Simulation summary

tetragonal zircon BiVO$_4$ (110) surface, 5.2-Å-thick slab / hybrid DFT (HSE06) / electron affinity χ 4.05 eV
CrMn$_2$O$_6$, sheet / DFT (PBE) / electron affinity χ 7.15 eV
HfTiSi$_2$C$_4$ (11$\bar{2}$0) surface (space group P3m1), 4.9-Å-thick slab / DFT (PBE) / electron affinity χ 3.87 eV
GeSiO$_4$ (110) surface (space group I4$_1$md), 8.6-Å-thick slab / hybrid DFT (HSE06) / electron affinity χ 4.85 eV
HfSiO$_4$ (010) surface (space group Cmmm), 13.1-Å-thick slab / DFT (PBE) / electron affinity χ 5.61 eV
LaTaN$_2$O (110) surface (space group Fmmm), 8.4-Å-thick slab / DFT (PBEsol) / electron affinity χ 3.61 eV
Al5P2As3 (space group I-4m2), (100) surface, 5.9 Å film / r2SCAN+D4 / electron affinity χ 5.02 eV
InGaSbAs (11$\bar{2}$0) surface (space group P3m1), 6.4-Å-thick slab / DFT-LDA / electron affinity χ 4.82 eV
InGaAlAs$_3$ (11$\bar{2}$0) surface (space group P3m1), 4.1-Å-thick slab / HSEsol / electron affinity χ 3.47 eV
GaAlN2 (space group P3m1), (11-20) surface, 7.9 Å film / RPBE / electron affinity χ 3.43 eV
BN (space group Fmm2), sheet, 1-layer slab / DFT (PBE) / electron affinity χ 1.15 eV; vs measured: BN (cubic, F-43m): electron affinity -0.3 eV
SnGe (space group Pmna), (100) surface, 8.6 Å film, hydrogen-capped / DFT (r2SCAN) / electron affinity χ 3.76 eV
MgZnCl$_4$, sheet / hybrid DFT (HSE06) / electron affinity χ 2.92 eV
In$_3$Ga$_2$As$_5$ (010) surface (space group Cm), 6.4-Å-thick slab / DFT (PBE) / electron affinity χ 4.46 eV
SnPtS$_4$ (space group P2/m), sheet, 1-layer slab / hybrid DFT (HSE06) / electron affinity χ 4.61 eV
GaAl$_4$P$_4$As (11$\bar{2}$0) surface (space group R3m), 3.9-Å-thick slab / SCAN / electron affinity χ 3.69 eV
WSe$_2$, Mo$_{\mathrm{W}}$ defect in a sheet, 1-in-12 replacement / DFT (PBE) / electron affinity χ 3.49 eV
AgTaS3 (space group Cmcm), (110) surface, 13.0 Å film / WC / electron affinity χ 5.32 eV
WSTe (space group R3m), sheet, 1-layer slab / r2SCAN+rVV10 (remark: doubtful) / electron affinity χ 4.52 eV
PtS$_2$ (space group P$\bar{3}$m1), sheet, 2-layer-thick film / DFT (PBEsol) / electron affinity χ 4.90 eV
2H-WSSe, sheet, 1-layer slab / hybrid DFT (HSE06) (remark: doubtful) / electron affinity χ 3.99 eV
CuInSSe (space group R3m), (11-20) surface, 8.0 Å film / RPBE / electron affinity χ 4.08 eV
BaCdAsF (100) surface (space group P4/nmm), 6.6-Å-thick slab / DFT (r2SCAN) / electron affinity χ 2.71 eV
TiSiC$_2$ (10$\bar{1}$0) surface (space group P6$_3$mc), 5.6-Å-thick slab / DFT (PBEsol) / electron affinity χ 4.28 eV